{"formula": "NiPd4Cu4", "sg": "I4/mmm", "xc": "r²SCAN", "remark": "metallic, and in good metals electrons carry most of the heat", "B/G": 2.90, "longitudinal wave velocity [km/s]": 4.91, "shear wave velocity [km/s]": 2.39, "vm [km/s]": 2.68, "Debye temperature TD [K]": 340, "theoretical minimum κL [W/m-K]": 0.97}